First-principles data

When the carbon-carbon pair (C_O–C_O) in low quartz (silica) (charge -1, spin 1/2, about C1 symmetry, nucleus: O with 2 Si at 1.60 to 1.64 Å, 2.86 Å from the atom with the most spin) is calculated with HSE06, the isotropic ¹⁷O hyperfine coupling a is -10.9 MHz, the axial ¹⁷O hyperfine coupling b (A∥ = a + 2b) is -1.74 MHz, the quadrupole coupling eQVzz/h of ¹⁷O is -5.13 MHz, the field-gradient asymmetry η is 0.32, the net spin on the atom (in its Voronoi cell) is 0.013 electrons and the net s spin on the atom (in its PAW sphere) is 0.001 electrons.